| formula | symmetry | functional | result |
|---|---|---|---|
| Zn2MoO4(TeO3) | P2_1 | DFT (r2SCAN) | molybdenum electric field gradient (Vzz) 3.74 ×10²¹ V/m²; EFG asymmetry parameter η at the Mo site 0.97; modulus of the molybdenum nuclear quadrupole coupling e²Qq/h 1.99 MHz; highest zero-field quadrupole resonance frequency of the Mo nuclei 0.529 MHz; tellurium electric field gradient (Vzz) -47.5 ×10²¹ V/m²; EFG asymmetry parameter η at the Te site 0.10 |
| RbCuPaS3 | Cmcm | r2SCAN+rVV10 | rubidium electric field gradient (Vzz) -1.92 ×10²¹ V/m²; EFG asymmetry parameter η at the Rb site 0.92; modulus of the rubidium nuclear quadrupole coupling e²Qq/h 6.21 MHz; highest zero-field quadrupole resonance frequency of the Rb nuclei 3.52 MHz; copper electric field gradient (Vzz) -0.71 ×10²¹ V/m²; EFG asymmetry parameter η at the Cu site 0.70 |
| ThCoSiC | P4/nmm | DFT (r2SCAN) | thorium electric field gradient (Vzz) 2.53 ×10²¹ V/m²; EFG asymmetry parameter η at the Th site 0.00; modulus of the thorium nuclear quadrupole coupling e²Qq/h 191 MHz; highest zero-field quadrupole resonance frequency of the Th nuclei 57.2 MHz; cobalt electric field gradient (Vzz) -1.87 ×10²¹ V/m²; EFG asymmetry parameter η at the Co site 0.00 |
| Sc4Rh2PdGa | R-3m | DFT (r2SCAN) | gallium electric field gradient (Vzz) 0.48 ×10²¹ V/m²; EFG asymmetry parameter η at the Ga site 0.00; modulus of the gallium nuclear quadrupole coupling e²Qq/h 1.97 MHz; highest zero-field quadrupole resonance frequency of the Ga nuclei 0.984 MHz |
| SrLa5Sn3 | P6_3/mcm | DFT (r2SCAN) | strontium electric field gradient (Vzz) 3.54 ×10²¹ V/m²; EFG asymmetry parameter η at the Sr site 0.00; modulus of the strontium nuclear quadrupole coupling e²Qq/h 26.1 MHz; highest zero-field quadrupole resonance frequency of the Sr nuclei 4.35 MHz; tin electric field gradient (Vzz) 3.24 ×10²¹ V/m²; EFG asymmetry parameter η at the Sn site 0.45 |
| Rb6InP3S14 | C2/c | r2SCAN+rVV10 | indium electric field gradient (Vzz) 7.15 ×10²¹ V/m²; EFG asymmetry parameter η at the In site 0.21; modulus of the indium nuclear quadrupole coupling e²Qq/h 134 MHz; highest zero-field quadrupole resonance frequency of the In nuclei 22.2 MHz |
| Mg3AgAu6 | P21/m | DFT (r2SCAN) | silver electric field gradient (Vzz) 3.44 ×10²¹ V/m²; EFG asymmetry parameter η at the Ag site 0.19 |
| Th5Pb3 | P6_3/mcm | DFT (r2SCAN) | lead electric field gradient (Vzz) -14.5 ×10²¹ V/m²; EFG asymmetry parameter η at the Pb site 0.89 |